oxygen vacancy with an added nitrogen atom near the interface of monoclinic HfO2(001) deposited on amorphous SiO2, d = 1.5 Å from interface 1 into m-HfO2 | HSE06 (remark: one site in one model; shallow levels aren't counted; the defect moves or rebonds away from this site; includes a wider rearrangement of the stack; a more oxidized form may be more stable) | stable charge with the Fermi level at the VBM of monoclinic HfO2 5 e | stable charge with the Fermi level at the CBM of monoclinic HfO2 -1 e